Computed values

BiInSe3 in R3m | perturbation theory (r²SCAN) | high-frequency dielectric constant ε∞ used in the AMSET calculation 12.0
LiTa3O8 in C2/c | hybrid DFT (HSE06) | κph(300 K) along a from HSE06 Boltzmann transport calculations 2.53 W/m-K | BTE-calculated LTC along the b axis at 300 K using HSE06 2.52 W/m-K | lattice part of the thermal conductivity parallel to c at 300 K (Boltzmann transport theory, HSE06 hybrid DFT) 3.41 W/m-K | phonon mean free path at which the normalized cumulative κL reaches 0.5 (BTE with HSE06, T = 300 K) 17.1 nm | mean lattice contribution to the thermal conductivity at 300 K with all elements monoisotopic (Boltzmann equation, HSE06) 2.82 W/m-K | HSE06-BTE ratio of four-phonon to total scattering for heat-conducting modes at T = 300 K 10.5 %
LiInS2 in Pna2_1 | an optimally tuned hybrid (PBE-based, with a spin-orbit correction) | min. direct gap minus Eg (optimally tuned hybrid DFT) 0.00 eV
SrNb6O16 in Cm | G0W0 with spin-orbit coupling | calculated band gap Eg 4.02 eV
ZnGaAlS4 (100) in I-4 | DFT (r2SCAN) | E_vac − E_VBM 6.54 eV
KGe3As3 (001) in Pnma | r²SCAN+rVV10 | surface energy 0.36 J/m²
CaTi2SnO6 (001) in Amm2 | DFT (r2SCAN) (remark: may be polar) | surface energy 1.07 J/m²
Mg2SnS4 in Pnma | DFT (r2SCAN) | largest eigenvalue of κ_lat (r2SCAN, phonon BTE, T = 300 K) 3.45 W/m-K